## CrTa2Ti (P4/mmm, tetragonal)
HSE06 results
atomic volume: 16 Å^3/atom

## MoRhZr2 (Fm-3m, cubic)
r2SCAN+rVV10+SOC results
atomic volume: 18 Å^3/atom